First-principles data

[PBEsol ΔSCF on r2SCAN+rVV10 geometries] TMS-functionalized α-cristobalite SiO2(101) with 2.4 O-TMS and 2.4 OH per nm², Si atom (in F3Si; bonded to 3 F, and to C of the surface) of reacted SiF4 (split into CH3F3Si (with CH3 from the slab, with no bond to the surface) and F (on Si)), coverage = 0.61/nm2 (remark: its lab check passed, but had no case like this; one of several forms of this termination; other products may be lower): core-level Si 2p3/2 binding energy (from the vacuum level of the adsorbate-free surface, calibrated to one measured line) = 108.53 eV, core-level Si 2p3/2 binding-energy shift (relative to the substrate's own line) = 0.95 eV
[r2SCAN ΔSCF on r2SCAN+rVV10 geometries] bare Si(100) slab with p(2×2) dimer buckling, surface Si atom (bonded to 3 Si, and to C of the adsorbate; 0.2 Å below the adsorbate-free surface's top heavy atom) beside reacted SiMe3(OMe) (split into C3H9OSi (on Si) and CH3 (on Si)), coverage = 0.85/nm2 (remark: its lab check passed, but had no case like this; other products may be lower): core-level Si 2p3/2 binding energy (from the vacuum level of the adsorbate-free surface, calibrated to one measured line) = 104.26 eV, core-level Si 2p3/2 binding-energy shift (relative to the substrate's own line) = 0.01 eV, initial-state part of the Si 2p3/2 shift (relative to the substrate's own line) = -0.24 eV, final-state (screening) part of the Si 2p3/2 shift (relative to the substrate's own line) = 0.25 eV
[RPBE ΔSCF on r2SCAN+rVV10 geometries] clean Si-Co-Si trilayer-terminated CoSi2(111), surface Si atom (bonded to 3 Co and 3 Si, and to C of the adsorbate; level with the adsorbate-free surface's top heavy atom; one of 2 alike) beside reacted AlEt3 (split into C2H5Al (on Co and Si) and 2 × C2H5 (on Si)), coverage = 0.91/nm2 (remark: its lab check passed, but had no case like this; other products may be lower): core-level Si 2p3/2 binding energy (from the Fermi level, calibrated to one measured line) = 99.15 eV, core-level Si 2p3/2 binding-energy shift (relative to the substrate's own line) = -0.34 eV
[RPBE ΔSCF on r2SCAN+rVV10 geometries] clean (010) face of orthorhombic NiSi (Pnma, shortest axis b), surface Si atom (bonded to 4 Ni and Si, and to O of the adsorbate; 0.1 Å above the adsorbate-free surface's top heavy atom) beside intact adsorbed CO2, coverage = 0.89/nm2 (remark: its lab check passed, but had no case like this; the thin slab distorts; the surface is metastable, as it has a lower form): core-level Si 2p3/2 binding energy (from the Fermi level, calibrated to one measured line) = 99.96 eV, core-level Si 2p3/2 binding-energy shift (relative to the substrate's own line) = 0.28 eV